compound & system & method & remark & molecular adsorption energy, E(surface + molecule) − E(surface) − E(molecule) [eV] \\
\hline
β-Si$_{3}$N$_{4}$(0001) surface with OH and NH densities of 6.0 and 6.0 nm⁻², respectively & Mo(C6H6)2 adsorbed, 1.50 nm² cell & r²SCAN+rVV10 & not checked against measurements; a structure isn't fully relaxed; the slab has a lower form & -0.71 \\
OH-terminated amorphous Al$_{2}$O$_{3}$ (7.2 OH nm⁻²) & H2O adsorbed on a full inhibitor layer of (dimethylamino)trimethylsilane (bound by SiMe3(NMe2) + H* → SiC3H9* + C2H7N; 2.7 per nm²), 1.11 nm² cell & optB88-vdW//r²SCAN+rVV10 & r2SCAN+rVV10 missed its lab check on layers' densities and losses; one patch of a glass that a learned potential made; the slab has a lower form & -0.81 \\
amorphous SiO$_{2}$ dried to 1.4 free OH per nm², with strained Si atoms exposed & butanethiol adsorbed, 1.45 nm² cell & rev-vdW-DF2//r²SCAN+rVV10 & not checked against measurements; one patch of a glass that a learned potential made; the slab has a lower form & -1.13 \\
clean tungsten (110) surface & bis(ethylbenzene)molybdenum adsorbed on a full inhibitor layer of trimethoxy(propyl)silane (bound by Si(nPr)(OMe)3 → SiC5H13O2* + CH2O* + ½ H2; 2.0 per nm²), less one molecule per cell,, 1.48 nm² cell & rev-vdW-DF2//r²SCAN+rVV10 & not checked against measurements; the reference layer relaxed to a lower form & -1.22 \\
clean ruthenium (0001) surface & (1-ethyl-1,4-cyclohexadiene)(ethylbenzene)ruthenium adsorbed on a full inhibitor layer of acetylacetone (enol) (bound by Hacac → C5H7O2* + ½ H2; 2.5 per nm²), 1.57 nm² cell & optB88-vdW//r²SCAN+rVV10 & not checked against measurements & -1.24 \\
TiN (100), bare & 1,2,4-triazole adsorbed, 1.16 nm² cell & RPBE//r²SCAN+rVV10 & not checked against measurements; its electronic state is in doubt & -0.31 \\
clean copper (111) surface & MoCl5 adsorbed on a full inhibitor layer of ethanol (bound by EtOH → C2H5O* + ½ H2; 4.7 per nm²), less one molecule per cell,, 1.48 nm² cell & optB88-vdW//r²SCAN+rVV10 & not checked against measurements; the inhibitors move aside, over an unknown barrier & -2.83 \\
clean molybdenum (110) surface & MoF6 adsorbed, 1.12 nm² cell & optB88-vdW//r²SCAN+rVV10 & not checked against measurements & -2.79 \\
OH-terminated amorphous HfO$_{2}$ (6.7 OH nm⁻²) & (cyclopentadienyl)tris(dimethylamido)hafnium adsorbed on a full inhibitor layer of 3-hexyne (bound by hexyne + H* → C6H11*; 2.5 per nm²), 1.19 nm² cell & optB88-vdW//r²SCAN+rVV10 & not checked against measurements; one patch of a glass that a learned potential made & -1.02 \\